Calculated properties

* free pair of neutral sodium and technetium atoms, stationary Na atom bombarded by Tc at the stated lab energy, classical treatment, repulsive wall only, lowest state found: scalar-relativistic r2SCAN (remark: not checked against measurements) nuclear contribution to the stopping cross section at 526 eV 555 eV Å², nuclear contribution to the stopping cross section at 1578 eV 942 eV Å², nuclear contribution to the stopping cross section at 5259 eV 1550 eV Å², nuclear contribution to the stopping cross section at 15776 eV 2200 eV Å²
* amorphous multicomponent oxide with In, Ga and Zn cations in a mole ratio of 1:1:2, O atom (bonded to 2 In and 1 Ga; to 2 In, 1 Ga and 1 Zn without the defect; 2.78 Å from the defect) at an O vacancy holding one H (charge +1; as H on metal; the missing O was bonded to 1 In, 1 Ga and 2 Zn; nearest metals Zn at 2.0 Å, Zn at 2.0 Å, In at 2.2 Å, Ga at 2.5 Å and Zn at 3.4 Å): HSE06 on r2SCAN geometries (remark: such values missed their lab check; a learned potential made the glass) ¹⁷O quadrupole coupling C_Q (eQV_zz/h) 3.73 MHz
* Si-O bond breaking by HF2⁻ in the water-solvated Si(CH3)2(OH)-OH cluster model of a low-permittivity organosilicate, 3 additional explicit water molecules, 1 M etchant, associative mechanism: ωB97M-V/SMD//B3LYP-D4 (remark: this method missed its lab check) electronic energy change on forming the reactant complex from the isolated reactants -47.8 kJ/mol, electronic energy of the first transition state (Si–F bond formation with hydrogen transfer) with respect to the isolated reactants 9.0 kJ/mol, electronic energy of the adduct intermediate relative to the separated reactants -24.6 kJ/mol, ΔE(TS2, Si–O cleavage) relative to separated reactants -21.9 kJ/mol, relative electronic energy of the product complex (separated reactants set to zero) -57.3 kJ/mol
* adsorbed Ru(PF2)2 on Ru(0001): rev-vdW-DF2 shortest ruthenium-ruthenium bond from adsorbate to surface 2.58 Å, shortest P-Ru distance (adsorbate P, surface Ru) 2.27 Å, Ru–P bond length in the adsorbate 2.27 Å, r_max(F–P), adsorbate-internal bonds 1.63 Å
* the gas-phase reaction SrCp2 → SrCp + Cp: ωB97M(2)//PBE0-D3(BJ) (remark: not checked against measurements) bond dissociation energy at 298 K (as an enthalpy) 372.9 kJ/mol
* polar orthorhombic (Pca21) ZrO2 with Y on 6.25% of the cation sites, Si on 3.12% of the cation sites and compensating vacancies on 1.56% of the O sites, stress-free, one quasi-random Zr29Y2SiO63 cell, uniform polarization reversal with oxygen crossing the cation planes, through Pbcm: r2SCAN+rVV10 cell volume per cation at the saddle point 33.25 Å3, calculated Eg (at the transition state) 3.93 eV
* added tin atom in amorphous SiOₓ at x = 1.5, q = +2, midgap Fermi level, mean over the most stable site in each supercell: PBEsol on r2SCAN geometries (remark: not checked against measurements; the glass is a bond-switching model) insertion energy relative to bulk Sn 4.01 eV, solution energy relative to a free Sn atom 0.44 eV
* HfO2 (Pca2₁), 0% biaxially strained (101) film, homogeneous polarization reversal along the T-phase path: PBEsol (remark: the same calculation in r2SCAN+rVV10 missed its lab check; real films switch at far lower fields) Ec,int from the path's maximum slope, forward direction 18.9 MV/cm, intrinsic Ec from the steepest slope of the path (backward) 18.7 MV/cm